First-principles data

r²SCAN+rVV10 predicts that the (10-2) surface of monoclinic BiTlP2Se6 in P21/c has a surface energy γ of 0.29 J m⁻².

PBEsol gives the (30-31) surface of Li2BaPb3 in P6/mmm a work function of 3.43 eV.